With r²SCAN+rVV10, we obtain for monoclinic magnesium scandium aluminum oxide (MgScAlO₄) (space group #11) a net magnetic moment μ of 0.00 μB/atom.
Calculations on Bi3WO7 (space group C2) with r²SCAN+U yield a net magnetic moment μ of 0.00 μB/atom.
Calculations on monoclinic strontium yttrium silver sulfide (Sr₂YAg₅S₆) (space group #12) with DFT (r2SCAN) yield a net magnetic moment μ of 0.00 μB/atom.
With DFT (r2SCAN), we obtain for MgZnSnO4 (space group P4122) a net magnetic moment μ of 0.00 μB/atom.
Calculations on hexagonal Mn-Pt-Al compound MnPtAl (space group #189) with DFT (r2SCAN) yield a net magnetic moment μ of 1.32 μB/atom.
Calculations on orthorhombic zirconium copper oxide (Zr₃CuO) (space group #63) with DFT (r2SCAN) yield a net magnetic moment μ of 0.00 μB/atom.
With DFT (r2SCAN), we obtain for monoclinic Zr₆CN₅ (space group #12) a net magnetic moment μ of 0.00 μB/atom.
With DFT (r2SCAN), we obtain for CaTeO3 (space group R-3) a net magnetic moment μ of 0.00 μB/atom.
Calculations on rhombohedral lanthanum thorium antimonide (La₅Th₃Sb₈) (space group #166) with r²SCAN+rVV10 yield a net magnetic moment μ of 0.00 μB/atom.
With DFT (r2SCAN), we obtain for cubic magnesium indium nitride (Mg₃InN) (space group #221) a net magnetic moment μ of 0.00 μB/atom.
With DFT (r2SCAN), we obtain for rhombohedral iron beryllium boride (Fe₂Be₃B) (space group #166) a net magnetic moment μ of 0.76 μB/atom.
With r²SCAN+rVV10, we obtain for tetragonal potassium sodium tin selenide (K₃NaSn₃Se₈) (space group #125) a net magnetic moment μ of 0.00 μB/atom.